At the GGA-PBEsol level, a (001) film of MoCo2B4 (about 12 Å thick, with Ru for the outermost Co) shows a work function of 5.1 eV.